Computed values

Ca$_{2}$Fe$_{2}$O$_{8}$Sb [C2, #5] by r2SCAN → heat of formation -2.14 eV per atom
CaMgTe$_{2}$ [P$\bar{4}$2$_{1}$m, #113] by r2SCAN → heat of formation -1.39 eV per atom
B$_{3}$S$_{10}$Tl$_{3}$ [P$\bar{1}$, #2] by r2SCAN → theoretical density 4.45 g/cm³, E$_{hull}$ (compound itself excluded from the hull) 0 meV atom⁻¹, energy of cohesion 3.83 eV per atom
PbFCl-type PrOCl [P4/nmm] by HSE06 (remark: 4f levels left out) → computed smallest direct band-gap energy E$_{g}$,dir 5.97 eV
Bi$_{3}$CaCl$_{3}$O$_{4}$ [I4mm, #107] by r2SCAN+rVV10 → V/N 18.2 Å³/atom
AsK$_{2}$ [P4$_{2}$/mnm, #136] by HSE06 → computed smallest direct band-gap energy E$_{g}$,dir 1.05 eV, theoretical density 2.23 g/cm³, E$_{hull}$ (compound itself excluded from the hull) 122 meV atom⁻¹
GdNaTe$_{2}$ [R$\bar{3}$m, #166] by r2SCAN → theoretical density 5.59 g/cm³, E$_{hull}$ (compound itself excluded from the hull) -102 meV atom⁻¹, energy of cohesion 3.97 eV per atom
AgNaP$_{2}$S$_{6}$ [P1, #1] by HSE06 → V/N 23.8 Å³/atom